DFT-PBEsol gives RuLiCl₆ in #148 (remark: not the ground state; without LO-TO splitting) a highest-frequency Γ mode without LO–TO splitting of 349 cm⁻¹.
DFT-r2SCAN predicts that Tl₃La₃S₃TeSe₂ in #8 (remark: without LO-TO splitting) has a highest-frequency Γ mode without LO–TO splitting of 223 cm⁻¹.